Task: estimate the revPBE result for Hf4C3N [Pm-3m].
Answer: density of states within about 0.4 eV of the Fermi level 0.177 states/eV per atom

Task: estimate the DFT-PBEsol result for Se substituting for P in ClPPbSn [R3m] (1 in every 7 substituted).
Answer: density of states within about 0.4 eV of the Fermi level 0.147 states/eV per atom

Q: What does WC give for Mn substituting for Cu (next to 2 Ag, 6 Cu and 4 Pt) in AgCu2Pt [Pmm2] (x_Mn = 12.5%)?
A: The density of states within about 0.4 eV of the Fermi level is 0.362 states/eV per atom, the spin polarisation near the Fermi level is 5.69 %, the net spin moment of the cell is 4.359 μB and the largest spin moment on one atom is 3.777 μB.

Task: estimate the DFT-PBEsol result for Mo4Ta3Ti [Cmm2].
Answer: density of states within about 0.4 eV of the Fermi level 0.873 states/eV per atom

Task: estimate the PBEsol+D3(BJ) result for Bi substituting for Sn (next to 3 Se and 3 Te) in Sn2S2SeTe [P3m1] (under -0.75% of biaxial strain in the (0001) plane (on the ordered crystal's own axes), 12.5% Bi).
Answer: density of states within about 0.4 eV of the Fermi level 0.305 states/eV per atom

Q: What does PBE+D3(BJ) give for Sc substituting for Nb in NbS4W [P-6m2] (1 in every 4 substituted) (remark: doubtful: the average over energy may be far from the value at the Fermi level itself, and can even change the other way)?
A: The density of states within about 0.4 eV of the Fermi level is 0.273 states/eV per atom.

Task: estimate the GFN1-xTB (tight binding) result for a neutral C self-interstitial in CGe7 [P3m1] (supercell size: 32 atoms).
Answer: density of states within about 0.4 eV of the Fermi level 0.167 states/eV per atom

Q: What does vdW-DF-cx give for Ti2WMoS8 [Pmm2] (remark: doubtful: the average over energy may be far from the value at the Fermi level itself, and can even change the other way)?
A: The density of states within about 0.4 eV of the Fermi level is 0.528 states/eV per atom.

Task: estimate the DFT-PBE result for AuW3 [Fm-3m].
Answer: density of states within about 0.4 eV of the Fermi level 1.037 states/eV per atom

Task: estimate the r2SCAN+SOC result for Bi substituting for Sn (next to 4 Ge) in Sn2Ge5Si [R3m] (12.5% Bi).
Answer: density of states within about 0.4 eV of the Fermi level 0.117 states/eV per atom

Q: What does DFT-PBE give for a neutral Ti vacancy in TiS2 [P-3m1] (27-atom cell)?
A: The density of states within about 0.4 eV of the Fermi level is 0.363 states/eV per atom.

Task: estimate the DFT-PBE result for a neutral N self-interstitial in ordered Zr0.6Ti0.4N [R-3m] (supercell size: 40 atoms).
Answer: density of states within about 0.4 eV of the Fermi level 0.360 states/eV per atom